Computed values

Task: estimate the SevenNet-0 (machine-learned potential) result for a Sb dopant on a Mo site (site 2 of 2) in orthorhombic TiMo$_2$TaSe$_8$ [#25] (1 in 8) (remark: doubtful: it includes the strain energy of another functional's geometry).
Answer: substitution energy E$_{sub}$ 1.98 eV

Q: What does PET-OMat-S (machine-learned potential) give for an Au dopant on a Rh site in cubic Zr$_6$RhSn [#200] (1 in 4)?
A: The substitution energy E$_{sub}$ is -0.40 eV.

Q: What does r²SCAN give for Ge substituting for C (4-fold site) in Zr2Al2Si2C5 [R-3m] (1 in 15)?
A: The substitution energy E$_{sub}$ is 4.77 eV.

Q: What does PET-OMat-S (machine-learned potential) give for an Au dopant on a Ni site (12-fold site) in monoclinic LaNi$_6$Cu$_6$ [#12] (1 in 12)?
A: The substitution energy E$_{sub}$ is -0.24 eV.